Simulation summary

According to DFT-PBEsol, the band of the symmetric C-H stretch of CH3 bonded to C (mixed with the symmetric C-H stretch of CH2 bonded to two C; one mode per cell) at the reacting site after the step O-H* + Si(nPr)Cl3 → O-Si(nPr)Cl2* + HCl on hydroxylated monoclinic HfO2(-111), with 2.3 terminal OH and 2.3 bridging OH per nm² (1.3 nm² cell) (remark: not checked against measurements; the product may have lower forms; rough, from few k-points) has an infrared intensity (per cell, summed over both in-plane directions) of 7.9 km/mol.
According to HSE06 on r2SCAN+rVV10 geometries, N-substituted o-Hf0.5Zr0.5O2 (Pca2₁, polar) with N on 3.12% of anion sites and compensating vacancies on 1.56% of O sites ((111) film at +2% biaxial strain, one quasi-random Hf16Zr16O61N2 cell, uniform polarization reversal with oxygen crossing the cation planes, through Pbcm) (remark: not checked against measurements) has a switching barrier of 204.2 meV per formula unit.